Computed values

Mg$_2$InSbO$_6$ (R3), +2% uniaxial strain along [0001] | sX-LDA | theoretical smallest direct gap 3.810 eV | median energy of the optical transitions 10.66 eV
ordered Mg$_{0.5}$Zn$_{0.5}$S$_{0.5}$Se$_{0.5}$ (R3m) | HSE06@PBE | theoretical smallest direct gap 2.985 eV